Calculated properties

ZrIr (Pnma, No. 62) by GGA-PBEsol => electrical resistivity of a square nanowire 8 nm wide at 300 K 55.5 μΩ cm
Sc<sub>11</sub>Tl<sub>2</sub>B<sub>20</sub> (P-6m2, No. 187) by GGA-PBEsol => electrical resistivity of a square nanowire 8 nm wide at 300 K 17.6 μΩ cm